Simulation summary

- hexagonal La2Al2I (P6_3/mmc), neutral La vacancy (V_La), 40-atom simulation cell, with respect to the elemental phases: r²SCAN E_form 2.81 eV
- Mn5Pt3Ni4 (Pm): GGA-PBEsol (remark: not the ground state) density of states within about 0.4 eV of the Fermi energy 1.281 states/eV per atom, spin polarisation near the Fermi level 11.30 %, largest atomic spin magnetic moment 3.205 μB
- tetragonal Fe2B (I4/mcm), (101) surface, 6.4 Å film: r2SCAN+rVV10 net magnetic moment μ 1.62 μ_B/atom
- ZrW2 (Fd-3m), neutral W vacancy, 24-atom cell, W-rich: r²SCAN E_form 4.47 eV
- rhombohedral B2NP (R3m), substitutional Ge on the P site (Ge_P), substituted fraction x = 1/7: LDA computed largest energy gap near the Fermi level 0.305 eV, computed HOMO-LUMO energy gap ΔE_HL 0.000 eV
- sudburyite (PdSb), substitutional Cd on the Sb site (Cd_Sb), substituted fraction x = 1/16: PET-OMAD-S (machine-learned potential) substitution energy 0.25 eV
- trigonal Sc9Al9S2N16 (P31m), two solute atoms far from each other: LDA (remark: doubtful: the moment doesn't fit the electron count, so bands are partly filled on this k-mesh) cell spin magnetic moment 1.25 μB, largest atomic spin magnetic moment 0.085 μB
- antifluorite Mg2Ge (Fm-3m), neutral Ge vacancy, 24-atom cell: r2SCAN0 computed HOMO-LUMO energy gap ΔE_HL 0.000 eV